{"formula": "triclinic CsF4H3Sn", "sg": "P-1", "case": "non-spin-polarized", "xc": "r2SCAN+rVV10", "formation energy [eV per atom]": -1.79}
{"formula": "hexagonal RhSbTh", "sg": "P63mc", "xc": "r2SCAN", "formation energy [eV per atom]": -1.09}
{"formula": "PbGe2O5", "sg": "C2/c", "xc": "r2SCAN", "formation energy [eV per atom]": -1.65}
{"formula": "tetragonal CaGa2Te4", "sg": "I422", "xc": "r2SCAN", "formation energy [eV per atom]": -0.80}